Computed values

Task: estimate the DFT (PBEsol) result for gamma-WO3 (remark: doubtful: this method may have relaxed the cell to another structure than the given one).
Answer: theoretical band gap 1.45 eV
As measured, it has a band gap of 2.8 eV (approximate).

Task: estimate the hybrid DFT (HSE06) result for the Sc-Hf-Ru compound Sc2HfRu2 (P-3m1, trigonal).
Answer: formation energy -0.51 eV/atom

Task: estimate the DFT (PBEsol) result for SrTaPt (P4/nmm).
Answer: elastic constant C33 87.54 GPa, elastic constant C44 24.95 GPa, Drude plasma energy (mean over directions) 3.317 eV, Drude plasma energy (in the basal plane) 3.857 eV, Drude plasma energy (along c) 1.802 eV and resistivity times mean free path, ρλ (mean over directions) 16.56 10⁻¹⁶ Ω m²

Task: estimate the PET-OMat-S (machine-learned potential) result for lead zinc telluride (Pb3Zn2Te5) (I-4m2, tetragonal) (remark: without LO-TO splitting).
Answer: highest zone-center phonon frequency 158 cm-1